DFT results

C10H13NO4 (space group P-1) by r2SCAN+rVV10 => average partial charge on carbon by Bader partitioning 0.49 e, average partial charge on hydrogen by Bader partitioning 0.09 e, average partial charge on oxygen by Bader partitioning -1.19 e, average partial charge on nitrogen by Bader partitioning -1.32 e
Ta2Fe3Co (space group R-3m) by r2SCAN => density of states at the Fermi level with spin-orbit coupling 0.66 per eV per atom, cohesive energy with SOC 5.66 eV/atom
Ra3Si6O12N2 (space group P-3) by r2SCAN + SOC => r²SCAN bandgap including SOC 5.03 eV
Pd3Zn3Al (space group R-3m) by r2SCAN => Pd 4d electron count per atom (filled states) 9.5, occupied Pd 4d band center relative to the Fermi level -3.78 eV, Zn 3d electron count per atom (filled states) 10, occupied Zn 3d band center relative to the Fermi level -7.61 eV, Al 3p electron count per atom (filled states) 2.5, occupied Al 3p band center relative to the Fermi level -3.70 eV
Li2GeSiSe4 (space group Pmn21) by r2SCAN shifted to the HSE06 gap => refractive index extrapolated to infinite wavelength 2.66, clamped-ion dielectric permittivity ε(∞) 7.09, RI at 589 nm 3.23, optical birefringence (λ → ∞) 0.687, Δn(589 nm) 1.599, E_onset (direct absorption, α = 1/μm) 2.34 eV
LaMn2C2 (space group Fddd) by r2SCAN (remark: metallic, and in good metals electrons carry most of the heat) => Pugh ratio (K/G) 2.64, speed of longitudinal sound waves 5.02 km/s, transverse acoustic velocity 2.52 km/s, average sound velocity 2.82 km/s, θ_Debye 357 K, κph,min 1.0 W/(m·K)
BaIn4Ga3 (space group P4/mmm) by r2SCAN => calculated band-gap energy 0.00 eV
Al(TeO3)F (space group P21/c) by r2SCAN => stiffness coefficient c46 4.7 GPa
La2Pt3Al4Si2 (space group Cmmm) by r2SCAN => La 5d contribution to N(EF) in states per eV per La atom 0.65, La 4f contribution to N(EF) in states per eV per La atom 0.079, Pt 5d contribution to N(EF) in states per eV per Pt atom 0.20, Al 3p contribution to N(EF) in states per eV per Al atom 0.37, Si 3p contribution to N(EF) in states per eV per Si atom 0.26
Co2Ni5 (space group C2/c) by r2SCAN => mean atoms-in-molecules (AIM) basin volume for Co 10.3 Å³, mean atoms-in-molecules (AIM) basin volume for Ni 10.7 Å³
Ba2Pd2Au (space group Immm) by r2SCAN => mean atoms-in-molecules (AIM) basin volume for Ba 26.6 Å³, mean atoms-in-molecules (AIM) basin volume for Pd 25.0 Å³, mean atoms-in-molecules (AIM) basin volume for Au 29.1 Å³
Cu3GaGe (space group Pmmn) by r2SCAN => R at λ = 450 nm 68 %, R at λ = 550 nm 74 %, R at λ = 633 nm 74 %, R at λ = 650 nm 74 %
HfTi2Ru3 (space group P4/mmm) by r2SCAN => L* value 80, a* value 2, colour coordinate b* -2, C*ab 3
Li(O2)4 (space group R-3m) by r2SCAN => O 2p contribution to N(EF) in states per eV per O atom 0.033
BaAu2SnSb (space group I-4m2) by r2SCAN+rVV10 => ρλ along the worst axis 31.7 ×10⁻¹⁶ Ω m²
TaCo2Ru (space group P4/mmm) by r2SCAN => electric field gradient Vzz at Ta 3.76 ×10²¹ V/m², asymmetry parameter of the electric field gradient at Ta 0.00, abs(CQ) for Ta 288 MHz, highest nuclear quadrupole resonance frequency of tantalum 61.8 MHz, electric field gradient Vzz at Co 1.65 ×10²¹ V/m², asymmetry parameter of the electric field gradient at Co 0.30
Y4Pd3Zn (space group Pmm2) by r2SCAN => average partial charge on yttrium by Bader partitioning 1.61 e, average partial charge on palladium by Bader partitioning -1.73 e, average partial charge on zinc by Bader partitioning -1.25 e
Ca4Ag2Sn (space group R-3m) by r2SCAN (remark: metallic, and in good metals electrons carry most of the heat) => Pugh ratio (K/G) 1.66, speed of longitudinal sound waves 3.76 km/s, transverse acoustic velocity 2.17 km/s, average sound velocity 2.41 km/s, θ_Debye 234 K, κph,min 0.48 W/(m·K)
PaMo4O12 (space group I4/mmm) by r2SCAN => Weiss temperature -93 K
SrYCuTe3 (space group Cmcm) by r2SCAN+rVV10 => conduction-band effective mass 0.55 m₀
Cu2Pt(NH3)2(CN)6 (space group P-3m1) by r2SCAN + SOC => r²SCAN bandgap including SOC 2.43 eV
BaC2O4·2H2O (space group P21/c) by HSE06 => calculated band-gap energy 5.09 eV
C20H20N2NiO10 (space group P-1) by r2SCAN+rVV10 => effective mass of electrons at an angle of 10° to the crystallographic a axis 2.7 m₀, effective mass of electrons (17° from the normal to the a–c plane) 9.5 m₀, electron effective mass at 23° from [1−11] 32 m₀
Hf4CoP (space group P4/mcc) by r2SCAN => L* value 75, a* value 2, colour coordinate b* 1, C*ab 2